Computed values

amorphous InGaZnO4 with a low mass density of 5.53 g cm⁻³, Zn atom (bonded to 4 O; 3.97 Å from the defect) at interstitial H (charge +1; as a hydroxyl; nearest metals In at 2.6 Å, In at 2.6 Å, Zn at 2.8 Å, Ga at 3.0 Å and Ga at 3.0 Å) / HSE06 on r2SCAN geometries (remark: such values missed their lab check; a learned potential made the glass) / quadrupole coupling C_Q of ⁶⁷Zn 23.7 MHz